| Crystal | Symmetry | Method | Result |
|---|---|---|---|
| Au2(SeO3)2(SeO4) | Cmc21 | HSE06+D3 | theoretical minimum vertical gap between the valence and conduction bands 2.89 eV; mass per unit volume 5.98 g/cm^3; E_hull (compound itself excluded from the hull) 24 meV per atom |
| Al₂CS | I4̄2d, no. 122 | HSE06 | theoretical minimum vertical gap between the valence and conduction bands 2.53 eV |
| AgGa(SeO₄)₂ | C2/m, no. 12 | HSE06 | theoretical minimum vertical gap between the valence and conduction bands 3.52 eV; mass per unit volume 4.51 g/cm^3; E_hull (compound itself excluded from the hull) -4 meV per atom |
| BaMg2S3 | Immm | HSE06 | theoretical minimum vertical gap between the valence and conduction bands 3.31 eV; mass per unit volume 3.39 g/cm^3; E_hull (compound itself excluded from the hull) 25 meV per atom |
| Ruddlesden–Popper Na₂Gd₂Ti₃O₁₀ | - | HSE06 | theoretical minimum vertical gap between the valence and conduction bands 3.67 eV; theoretical Eg^SOC 3.67 eV |
| Hf₂ZrN₄ | Cmcm, no. 63 | HSE06 | theoretical minimum vertical gap between the valence and conduction bands 1.00 eV; theoretical Eg^SOC 0.74 eV |
| Gd₂ScNbO₇ | Imma, no. 74 | HSE06 | theoretical minimum vertical gap between the valence and conduction bands 4.20 eV |
| cesium silver antimony chloride double perovskite | Fm3̄m, no. 225 | HSE06 | theoretical minimum vertical gap between the valence and conduction bands 3.26 eV |
| Ag₄Mo₅O₁₇ | P1̄, no. 2 | HSE06 | theoretical minimum vertical gap between the valence and conduction bands 3.32 eV; mass per unit volume 5.05 g/cm^3; E_hull (compound itself excluded from the hull) 17 meV per atom |
| Ag₂HgSnSe₂S₂ | C2, no. 5 | r2SCANh | theoretical minimum vertical gap between the valence and conduction bands 0.67 eV; mass per unit volume 5.99 g/cm^3; E_hull (compound itself excluded from the hull) 4 meV per atom |
| KMnF₄ (potassium tetrafluoromanganate(III)) | P4/mmm, no. 123 | HSE06 | theoretical minimum vertical gap between the valence and conduction bands 3.82 eV; mass per unit volume 2.94 g/cm^3; E_hull (compound itself excluded from the hull) 67 meV per atom |
| BaCa₂(AsO₄)₂ | R3̄m, no. 166 | HSE06 | theoretical minimum vertical gap between the valence and conduction bands 5.93 eV; mass per unit volume 4.67 g/cm^3; E_hull (compound itself excluded from the hull) 69 meV per atom |